Simulation summary

crystal; space group; case; functional; remark; result
gaseous Cu(acac)(OH2); -; name: (acetylacetonato)(aqua)copper; ωB97M-V//ωB97X-D3(BJ); a structure keeps a stray imaginary mode; energy of the relaxed cation relative to the cation at the neutral geometry -0.67 eV
Cl⁻ production by DEA to gas-phase SnCl3(OH) with SnCl2(OH) as the neutral fragment; -; -; r2SCAN-D4//ωB97X-D3(BJ); not checked against measurements; thermochemical reaction threshold ΔE(0 K) -0.07 eV
SiOCH, modeled as methylated amorphous SiO2 with 2.8 Si-CH3 and 1.4 OH per nm²; -; "reaction PhCOOH → C7H5O2* + H* (by O-H scission, opening one of the surface's Si-O bonds; PhCOOH = benzoic acid), supercell area of 1.45 nm²"; rev-vdW-DF2//r2SCAN+rVV10; "not checked against measurements; one patch of a glass that a learned potential made; the slab may have a lower form"; E(adsorbed products) − E(separated reactants) 0.04 eV
RuAl(110)/3C-SiC(111) CSL heterointerface (Si-terminated SiC) with interstitial F; -; solute coverage 1 atom per 1.64 nm², 13:20 coincidence cell, 16.1° rotation, SiC strained 0.8% and -1.3%; DFT-PBEsol; "not checked against measurements; an idealized interface, with no sites tried inside the SiC"; ground-state-site segregation energy from an interstitial site in bulk RuAl (negative if energetically favourable) -2.94 eV
product complex of the gas-phase protolysis Al(CH3CH(CH3)O)(CH3)2 + HI → Al(CH3)2I + CH3CH(CH3)OH; -; spin multiplicity 1; ωB97X-D3(BJ); -; "hydrogen–oxygen distance for the bond that the reaction forms 0.97 Å; Mayer bond order of the H–O bond formed in the reaction 0.92"
polar orthorhombic (Pca21) Hf0.5Zr0.5O2 with Ge on 6.25% of the cation sites and Ti on 6.25% of the cation sites; -; stress-free, one quasi-random Hf14Zr14Ge2Ti2O64 cell; DFT-r2SCAN; not checked against measurements; "lattice constant a 5.318 Å; cell parameter b 5.004 Å; c 5.057 Å"
gaseous CoMe; -; name: methylcobalt; ωB97X-D3(BJ); -; "ZPE correction 0.937 eV; lowest harmonic vibrational frequency 531 cm-1; harmonic wavenumber of the highest-frequency mode 3140 cm-1"
dissociation step *NH2NH → *NH2 + *NH on the (111) facet of Rh; -; -; harmonic transition-state theory on rev-vdW-DF2; this method missed its lab check on barriers; "log₁₀ of the forward rate constant kf (s⁻¹) at 200 °C 7.0; log₁₀ of the forward rate constant kf (s⁻¹) at 300 °C 8.2; log₁₀ of the forward rate constant kf (s⁻¹) at 400 °C 9.0; common logarithm of the rate constant of the back reaction in s⁻¹ per site, at 300 °C and unit coverages -3.1"
HfCl4 adsorbed on amorphous Si3N4 with 4.3 F and 4.3 NH per nm²; -; 0.86 intact molecules per nm²; RPA+rSE@PBEsol//r2SCAN+rVV10; "not checked against measurements; one small patch, and a learned potential made the glass; the surface is metastable, as it has a lower form"; adsorption energy E_ads (negative = exothermic) -1.00 eV
gaseous MoH(cyclo[NSiH2NHSiH2])(CO)5; -; -; ωB97X-D3(BJ); -; magnitude of the dipole moment 0.61 D
HfCl4 adsorbed on fluorinated monoclinic ZrO2(001) with 7.5 bridging F per nm²; -; 0.93 intact molecules per nm²; r2SCAN+rVV10; -; "shortest bond from adsorbate Cl to surface Zr 2.65 Å; shortest bond from adsorbate Hf to surface F 2.45 Å; shortest bond from adsorbate Hf to surface O 2.07 Å; largest Δd(Hf-Cl) on adsorption 0.207 Å"
wurtzite-type GaN with scandium substituted on 41.7% of the cation sites; -; +1% biaxially strained (0001) film, disorder represented by a single Ga28Sc20N48 SQS, concerted polarization flip through the flat-layered hexagonal structure; r2SCAN+rVV10; -; "volume per cation at the transition state 23.10 Å³; ratio of lattice constants c/a at the transition state 1.399; calculated bandgap energy (at the transition state) 2.14 eV"
amorphous HfO2 on amorphous InGaZn4O7; -; "O atom (bonded to 3 Hf at 2.08 to 2.22 Å; 3.9 Å from the defect's centre; 1.7 Å into the amorphous HfO2 from the interface) at an O vacancy with 2 N in place of 2 O beside it (charge 0; 1.1 Å into the amorphous InGaZn4O7 from the interface) in a stack"; DFT-HSE06; "one small model of the interface; includes a wider rearrangement of the stack"; IAO atomic charge of oxygen in the electronic ground state -0.82 e
Cu(110) (clean surface); -; reaction H2 → H* + H*, A = 1.08 nm², P = 10 Pa; transition-state theory on rev-vdW-DF2//r2SCAN+rVV10; r2SCAN+rVV10 missed its lab check on barriers; "Arrhenius activation energy of the surface reaction starting from the adsorbed state at 250 °C 0.43 eV; log10 of the rate constant from the adsorbed state in s⁻¹ at 250 °C 8.5; log10 of the reverse rate constant in s⁻¹ at 250 °C 5.9; log10 of the reactive uptake coefficient at 250 °C -6.5"
the reaction Al(N(CH3)2)(Cp)* → Al(Cp)* + N(CH3)2* on Al-terminated γ-TiAl(110); -; -; harmonic transition-state theory on r2SCAN+rVV10//rev-vdW-DF2; "the same calculation in rev-vdW-DF2 missed its lab check on barriers; the slab's lower magnetic state isn't used"; "log₁₀ of the forward rate constant kf (s⁻¹) at 200 °C 2.7; log₁₀ of the forward rate constant kf (s⁻¹) at 300 °C 4.6; log₁₀ of the forward rate constant kf (s⁻¹) at 400 °C 5.9; common logarithm of the rate constant of the back reaction in s⁻¹ per site, at 300 °C and unit coverages 6.3"
bixbyite In2O3; Ia-3; N on O's site, charge -1, C1 symmetry, local vibrational mode: the only one, mainly a stretch of In-N; PBEsol at r2SCAN's lattice; its lab check passed, but had no case like this; harmonic vibrational frequency 678 cm-1
pair of neutral H and Sc atoms in vacuum; -; classical trajectories on the repulsive branch of the lowest potential curve found, at the stated c.m. energy; scalar-relativistic Hartree-Fock; not checked against measurements; "σMT(E = 100 eV) 0.817 Å²; σMT(E = 300 eV) 0.356 Å²; σMT(E = 1000 eV) 0.107 Å²; σMT(E = 3000 eV) 0.0282 Å²"
wurtzite GaN; P63mc; B on Ga's site next to P on N's site, charge 0, atom: Ga with 3 N at 1.93 to 1.94 Å and 1 P at 2.23 Å, 2.2 Å from the defect; DFT-r2SCAN; -; "ground-state partial charge on gallium from Bader analysis 1.43 e; Bader charge difference Δq of Ga (defective minus pristine crystal) -0.18 e"
the reaction NH2* → NH* + H* on Ru(0001) precovered with 9.8 NH per nm²; -; 1.02 nm² cell; rev-vdW-DF2; "this method missed its lab check on clean surfaces' barriers; the barrier may be too high, as the path starts above the reactants' lowest state"; "reverse activation energy relative to the separately adsorbed products 1.07 eV; transition-state destabilization relative to the clean surface, both energies referenced to the gas (positive = less stable) 1.22 eV"
cubic calcium fluoride; -; hydrogen–hydrogen complex (H_{i}–H_{i}), energetically preferred configuration in each charge state; DFT-HSE06; not checked against measurements; "algebraically smallest eigenvalue of Pij, the elastic dipole tensor, in the 0 charge state (positive if the crystal expands) 2.1 eV; middle principal value of the elastic dipole tensor Pij at q = 0 (positive = expands the crystal) 3.0 eV; largest principal value of the elastic dipole tensor in charge state 0 (positive for lattice expansion) 3.0 eV"
gas-phase dissociative electron attachment e⁻ + GeMe2(tBu) → GeMe(tBu)⁻ + CH3; -; -; ωB97M-V//ωB97X-D3(BJ); not checked against measurements; thermochemical reaction threshold ΔE(0 K) 1.43 eV
Mg at the Rh(111)/TiN(111) coincidence interface with Ti-terminated TiN; -; solute coverage 1 atom per 1.00 nm², 16:13 coincidence cell, 13.9° rotation, TiN strained -0.4% and -0.4%; DFT-r2SCAN; "not checked against measurements; an idealized interface, with no sites tried inside the TiN; the conductor would break within itself first"; ΔE_seg (free surface) for a solute moving from a bulk Rh substitutional site onto the TiN fracture surface, negative if bound 0.58 eV
the gas-phase dissociative ionization e⁻ + ZnEt2(NCMe) → ZnEt2 + MeCN⁺ + 2 e⁻; -; NCMe: acetonitrile; r2SCAN-D4//ωB97X-D3(BJ); not checked against measurements; thermochemical reaction threshold ΔE(0 K) 11.89 eV
gas-phase dissociative electron attachment e⁻ + InMe(Me-amd) → InMe⁻ + Me-amd; -; Me-amd: N,N'-dimethylacetamidinato; ωB97M-V//ωB97X-D3(BJ); not checked against measurements; thermochemical reaction threshold ΔE(0 K) 1.83 eV
bare C54-TiSi2(001); -; "reaction MoCp2H2 → C10H11Mo* + H* (by C-H scission, with further changes of bonds; MoCp2H2 = bis(cyclopentadienyl)dihydridomolybdenum), 1.57 nm² cell, gas at 10 Pa"; transition-state theory on r2SCAN+rVV10; "this method missed its lab check on sticking probabilities; a higher saddle may lie on the way; assumes that the H is carried off; other bonds change too; the adsorbed molecule has a nearly broken bond; the slab has a lower form; with estimated vibrations"; "lg(r_net / s⁻¹) per site, competing pathways excluded, T = 150 °C 4.2; lg(r_net / s⁻¹) per site, competing pathways excluded, T = 250 °C 4.2; lg(r_net / s⁻¹) per site, competing pathways excluded, T = 350 °C 4.1; lg(r_net / s⁻¹) per site, competing pathways excluded, T = 450 °C 4.1"
wurtzite AlN; P63mc; C on N's site next to a vacancy of N, charge -1, spin 1/2, about Cs symmetry, nucleus: Al with 3 N at 1.90 to 1.95 Å, with the most spin, mean of 2 alike; DD-PBE0 on HSE06 geometries; -; "²⁷Al CQ 6.03 MHz; net spin within the atom's Voronoi cell 0.166 electrons"
chlorine interstitial defect in amorphous In-Ga-Zn oxide of metal composition In:Ga:Zn = 4:2:3; -; EF at the CBM, referenced to ½Cl2; HSE06 (relaxed in HSE06); "a learned potential made the glass; not checked against measurements"; site-to-site standard deviation of the formation energy in charge state -1 0.48 eV
clean Si(111)-2×2 with adatoms; -; band of the antisymmetric deformation of SiH3 bonded to Si (4 modes per cell) at the reacting site after the step Si2H6(g) → SiH3* + SiH3* (at an adatom and the nearest rest atom (bare Si and bare Si)), simulation cell of 1.5 nm²; r2SCAN+rVV10; the product may have lower forms; "harmonic freq. (intensity-weighted avg.) 932 cm-1; harmonic frequency of the deuterated isotopologue (D replacing H) 668 cm-1"
amorphous hydrogenated silicon carbonitride (a-SiCN:H) containing 39 at.% hydrogen (Si36N22C28H54 model); -; reaction Si-H + HF → Si-F + H2 of one molecule with one Si-H bond, at one 1.47 Å bond picked as typical, with the attacked Si bonded to 1 H and 3 N, and the leaving H to 1 Si, with the molecule beside it, before it reacts; r2SCAN+rVV10; the glass is a bond-switching model; "net charge on the attacked Si by Bader partitioning 2.98 e; net Bader charge on the departing H -0.66 e; net atomic charge of the molecule's F from Bader analysis -0.80 e; q_Bader(transferred H) 0.70 e"
wurtzite indium nitride; -; interstitial cobalt atom (Co_{i}); DFT-HSE06; this charge state isn't settled; closest cobalt–nitrogen distance, charge state +2 1.88 Å
the aqueous conversion of [Ce(C5H7O2)(OH)(H2O)5]⁺ (dodecahedral, doublet, ligand bound by 2 carbonyl O) to [Ce(C5H7O2)(OH)(H2O)3]⁺ (octahedral, doublet, ligand bound by 2 carbonyl O); -; "balanced by liquid water; ligand, in any protonation state: acetylacetonate"; PBE0-D3(BJ)/SMD//B3LYP-D4 with no outer waters; not checked against measurements; standard Gibbs energy change at 25 °C -10.3 kJ mol⁻¹
Si3Ge:In (P-4m2, [In] = 7.5×10²⁰ cm⁻³, 2.08% of Si sites); -; ordered alloy, periodic array of neutral dopants, site beside 2 Si and 2 Ge, at the undoped r2SCAN lattice, site symmetry mm2, no spin-orbit coupling; DFT-r2SCAN; "not checked against measurements; another form is close in energy, and other methods may prefer it"; "relative band velocity at EF (doped/undoped, with the dopant-array band-folding correction) 0.95; Fermi-surface spectral weight of the unfolded band 75 %; proportion of the band's wavefunction weight on In sites at E = EF 8.1 %; pre-doping band weight on the replaced atom at EF 1.4 %"